Computed values

Crystal, Case, Functional, Remark, Momentum-transfer cross section (at 100 eV) [Å²], Momentum-transfer cross section (at 300 eV) [Å²], Momentum-transfer cross section (at 1000 eV) [Å²], Momentum-transfer cross section (at 3000 eV) [Å²]
isolated neutral S–Pd atom pair, "lowest electronic state found, classical scattering, repulsive part of the potential, vs. center-of-mass energy", scalar-relativistic PBE0, not checked against measurements, 3.65, 2.33, 1.23, 0.596
isolated neutral Cl–Cl diatomic system, "lowest electronic state found, classical scattering, repulsive part of the potential, vs. center-of-mass energy", scalar-relativistic ωB97M-V, not checked against measurements, 3.30, 1.92, 0.829, 0.357
an isolated pair of neutral N and Sn atoms, "lowest electronic state found, classical scattering by the repulsive part of the potential, by centre-of-mass energy", scalar-relativistic PBE0, not checked against measurements, 2.92, 1.69, 0.828, 0.368
isolated neutral O–Ca atom pair, "lowest electronic state found, classical scattering, repulsive part of the potential, vs. center-of-mass energy", scalar-relativistic ωB97M-V, not checked against measurements, 2.06, 1.22, 0.560, 0.223